{"formula": "InGaZnO4 (amorphous)", "case": "In atom (bonded to 6 O; 3.67 Å from the defect) at interstitial H (charge -1; as H on metal; nearest metals In at 1.9 Å, Zn at 2.1 Å, Ga at 2.1 Å, Zn at 2.3 Å and In at 3.1 Å)", "xc": "HSE06 on r2SCAN geometries", "remark": "such values missed their lab check, which had only other elements; a learned potential made the glass; usually not the lowest form at this charge", "quadrupole coupling C_Q of ¹¹⁵In [MHz]": -250}